Computed values

GW (G₀W₀@r2SCAN) gives a neutral V_{As} center (site 2 of 2) in monoclinic strontium gallium arsenide (Sr3Ga2As4) (C2/c, no. 15) (36-atom simulation cell) a theoretical E_LUMO − E_HOMO of 0.360 eV.
mBEEF predicts that a neutral V_{F} center (next to 2 Cu) in triclinic copper mercury fluoride (CuHgF5) (P-1, no. 2) (28-atom simulation cell) has a theoretical E_LUMO − E_HOMO of 0.000 eV.